Formula  Space group  Method  V/N [Å³ per atom]
MgZn4Se5  Cmc21  r2SCAN meta-GGA  23.4
Cu(IO3)2  P21  r2SCAN+U  14.7
BiCuTe2  Pnma  r2SCAN+rVV10  29.7
trigonal GeInTe$_{3}$  #162  r2SCAN+rVV10  31.9